DFT results

Compound & Space group & Theory & Remark & Formation energy [eV/atom] \\
\hline
CaScCu2Ge2 & #164 & LDA & doubtful: it includes the strain energy of another functional's geometry & -0.6 \\